Within DFT-r2SCAN, ZrTiZn17 in R3m is found to have a mean atoms-in-molecules (AIM) charge on Zr of 1.45 e, a mean atoms-in-molecules (AIM) charge on Ti of 1.26 e and a mean atoms-in-molecules (AIM) charge on Zn of -0.16 e.
CrFSb2 in I4/mmm, #139 was studied in DFT-r2SCAN, where its mean atoms-in-molecules (AIM) charge on Cr equals 0.75 e, its mean atoms-in-molecules (AIM) charge on Sb equals 0.05 e and its mean atoms-in-molecules (AIM) charge on F equals -0.85 e.
CrK2Se4Y in P2/m, #10 was studied in r2SCAN+rVV10, where its mean atoms-in-molecules (AIM) charge on K equals 0.79 e, its mean atoms-in-molecules (AIM) charge on Y equals 1.95 e, its mean atoms-in-molecules (AIM) charge on Cr equals 1.31 e and its mean atoms-in-molecules (AIM) charge on Se equals -1.21 e.
Within DFT-r2SCAN, Cs2KNpO5 in Immm is found to have a mean atoms-in-molecules (AIM) charge on Cs of 0.85 e, a mean atoms-in-molecules (AIM) charge on K of 0.89 e, a mean atoms-in-molecules (AIM) charge on Np of 2.89 e and a mean atoms-in-molecules (AIM) charge on O of -1.09 e.
Within DFT-r2SCAN, As12LaOs4 in Im-3, #204 is found to have a mean atoms-in-molecules (AIM) charge on La of 1.69 e, a mean atoms-in-molecules (AIM) charge on Os of -0.13 e and a mean atoms-in-molecules (AIM) charge on As of -0.10 e.
MnPtRuZn in F-43m, #216 was studied in DFT-r2SCAN, where its mean atoms-in-molecules (AIM) charge on Mn equals 0.90 e, its mean atoms-in-molecules (AIM) charge on Ru equals -0.33 e, its mean atoms-in-molecules (AIM) charge on Pt equals -1.05 e and its mean atoms-in-molecules (AIM) charge on Zn equals 0.47 e.
Within DFT-r2SCAN, La3NiRh2In2Sn in Amm2 is found to have a mean atoms-in-molecules (AIM) charge on La of 1.38 e, a mean atoms-in-molecules (AIM) charge on Ni of -0.75 e, a mean atoms-in-molecules (AIM) charge on Rh of -1.32 e, a mean atoms-in-molecules (AIM) charge on In of -0.19 e and a mean atoms-in-molecules (AIM) charge on Sn of -0.37 e.
RbSb in P21/c, #14 was studied in r2SCAN+rVV10, where its mean atoms-in-molecules (AIM) charge on Rb equals 0.74 e and its mean atoms-in-molecules (AIM) charge on Sb equals -0.74 e.
Within r2SCAN+rVV10, NHS2O4Cl2 in P21/c is found to have a mean atoms-in-molecules (AIM) charge on N of -1.56 e, a mean atoms-in-molecules (AIM) charge on H of 0.55 e, a mean atoms-in-molecules (AIM) charge on S of 3.35 e, a mean atoms-in-molecules (AIM) charge on Cl of -0.19 e and a mean atoms-in-molecules (AIM) charge on O of -1.33 e.
Within DFT-r2SCAN, NiPd4Sc5 in P4/mmm, #123 is found to have a mean atoms-in-molecules (AIM) charge on Sc of 1.57 e, a mean atoms-in-molecules (AIM) charge on Ni of -1.53 e and a mean atoms-in-molecules (AIM) charge on Pd of -1.58 e.
CuSb2Tm in P4/nmm, #129 was studied in DFT-r2SCAN, where its mean atoms-in-molecules (AIM) charge on Tm equals 1.62 e, its mean atoms-in-molecules (AIM) charge on Cu equals -0.11 e and its mean atoms-in-molecules (AIM) charge on Sb equals -0.76 e.
Within r2SCAN+U, pyr-F3Fe is found to have a mean atoms-in-molecules (AIM) charge on Fe of 2.18 e and a mean atoms-in-molecules (AIM) charge on F of -0.73 e.
Ga8IrY2 in P4/mmm, #123 was studied in DFT-r2SCAN, where its mean atoms-in-molecules (AIM) charge on Y equals 1.50 e, its mean atoms-in-molecules (AIM) charge on Ir equals -1.48 e and its mean atoms-in-molecules (AIM) charge on Ga equals -0.19 e.
Within r2SCAN+rVV10, La4SnPTe2 in P2/m is found to have a mean atoms-in-molecules (AIM) charge on La of 1.57 e, a mean atoms-in-molecules (AIM) charge on Sn of -1.77 e, a mean atoms-in-molecules (AIM) charge on P of -1.84 e and a mean atoms-in-molecules (AIM) charge on Te of -1.34 e.
Within DFT-r2SCAN, Ca2Ge5Ni3 in Ibam, #72 is found to have a mean atoms-in-molecules (AIM) charge on Ca of 1.38 e, a mean atoms-in-molecules (AIM) charge on Ni of -0.40 e and a mean atoms-in-molecules (AIM) charge on Ge of -0.31 e.
CaNb3O8 in Cm was studied in DFT-r2SCAN, where its mean atoms-in-molecules (AIM) charge on Ca equals 1.60 e, its mean atoms-in-molecules (AIM) charge on Nb equals 2.74 e and its mean atoms-in-molecules (AIM) charge on O equals -1.23 e.
Within DFT-r2SCAN, FNU in P4/nmm, #129 is found to have a mean atoms-in-molecules (AIM) charge on U of 2.40 e, a mean atoms-in-molecules (AIM) charge on N of -1.57 e and a mean atoms-in-molecules (AIM) charge on F of -0.83 e.
Within DFT-r2SCAN, Nb2SbZr in Cmcm, #63 is found to have a mean atoms-in-molecules (AIM) charge on Zr of 1.22 e, a mean atoms-in-molecules (AIM) charge on Nb of 0.19 e and a mean atoms-in-molecules (AIM) charge on Sb of -1.61 e.
Within DFT-r2SCAN, C3PTi4 in P63/mmc, #194 is found to have a mean atoms-in-molecules (AIM) charge on Ti of 1.72 e, a mean atoms-in-molecules (AIM) charge on C of -1.87 e and a mean atoms-in-molecules (AIM) charge on P of -1.27 e.
Within DFT-r2SCAN, Ca3IrZn3 in C2/m is found to have a mean atoms-in-molecules (AIM) charge on Ca of 1.33 e, a mean atoms-in-molecules (AIM) charge on Ir of -1.79 e and a mean atoms-in-molecules (AIM) charge on Zn of -0.74 e.
Within r2SCAN+rVV10, GeSe5Sr2Y in Cmc21, #36 is found to have a mean atoms-in-molecules (AIM) charge on Sr of 1.54 e, a mean atoms-in-molecules (AIM) charge on Y of 1.96 e, a mean atoms-in-molecules (AIM) charge on Ge of 0.79 e and a mean atoms-in-molecules (AIM) charge on Se of -1.16 e.
GeRh5Sc6 in Immm, #71 was studied in DFT-r2SCAN, where its mean atoms-in-molecules (AIM) charge on Sc equals 1.57 e, its mean atoms-in-molecules (AIM) charge on Rh equals -1.62 e and its mean atoms-in-molecules (AIM) charge on Ge equals -1.32 e.
Within DFT-r2SCAN, F12K4NaZn3 in Im-3m, #229 is found to have a mean atoms-in-molecules (AIM) charge on K of 0.90 e, a mean atoms-in-molecules (AIM) charge on Na of 0.90 e, a mean atoms-in-molecules (AIM) charge on Zn of 1.60 e and a mean atoms-in-molecules (AIM) charge on F of -0.77 e.
C10H10Br6N2O2U in P-1 was studied in r2SCAN+rVV10, where its mean atoms-in-molecules (AIM) charge on N equals -1.34 e, its mean atoms-in-molecules (AIM) charge on H equals 0.22 e, its mean atoms-in-molecules (AIM) charge on U equals 2.77 e, its mean atoms-in-molecules (AIM) charge on C equals 0.21 e, its mean atoms-in-molecules (AIM) charge on O equals -0.94 e and its mean atoms-in-molecules (AIM) charge on Br equals -0.42 e.
CaGe2LaPd4 in P-6m2, #187 was studied in DFT-r2SCAN, where its mean atoms-in-molecules (AIM) charge on Ca equals 1.43 e, its mean atoms-in-molecules (AIM) charge on La equals 1.61 e, its mean atoms-in-molecules (AIM) charge on Pd equals -0.71 e and its mean atoms-in-molecules (AIM) charge on Ge equals -0.10 e.
HfMnTi4 in C2/m, #12 was studied in DFT-r2SCAN, where its mean atoms-in-molecules (AIM) charge on Hf equals 0.44 e, its mean atoms-in-molecules (AIM) charge on Ti equals 0.46 e and its mean atoms-in-molecules (AIM) charge on Mn equals -2.27 e.
Within DFT-r2SCAN, Co2Ga4Ni in I4/mmm, #139 is found to have a mean atoms-in-molecules (AIM) charge on Co of -0.34 e, a mean atoms-in-molecules (AIM) charge on Ni of -0.40 e and a mean atoms-in-molecules (AIM) charge on Ga of 0.27 e.
LaO6SrTi2 in Pc, #7 was studied in r2SCAN+U, where its mean atoms-in-molecules (AIM) charge on Sr equals 1.61 e, its mean atoms-in-molecules (AIM) charge on La equals 2.14 e, its mean atoms-in-molecules (AIM) charge on Ti equals 2.21 e and its mean atoms-in-molecules (AIM) charge on O equals -1.36 e.
Within DFT-r2SCAN, MgRh4Y in F-43m, #216 is found to have a mean atoms-in-molecules (AIM) charge on Y of 1.72 e, a mean atoms-in-molecules (AIM) charge on Mg of 1.60 e and a mean atoms-in-molecules (AIM) charge on Rh of -0.83 e.
KNiCl3 in P63cm was studied in r2SCAN+U, where its mean atoms-in-molecules (AIM) charge on K equals 0.89 e, its mean atoms-in-molecules (AIM) charge on Ni equals 1.16 e and its mean atoms-in-molecules (AIM) charge on Cl equals -0.69 e.
La3PaRb3Se8 in R-3m, #166 was studied in r2SCAN+rVV10, where its mean atoms-in-molecules (AIM) charge on Rb equals 0.80 e, its mean atoms-in-molecules (AIM) charge on La equals 1.86 e, its mean atoms-in-molecules (AIM) charge on Pa equals 2.11 e and its mean atoms-in-molecules (AIM) charge on Se equals -1.26 e.
C8H15N5O8 in P-1 was studied in r2SCAN+rVV10, where its mean atoms-in-molecules (AIM) charge on C equals 1.31 e, its mean atoms-in-molecules (AIM) charge on H equals 0.40 e, its mean atoms-in-molecules (AIM) charge on O equals -1.25 e and its mean atoms-in-molecules (AIM) charge on N equals -1.29 e.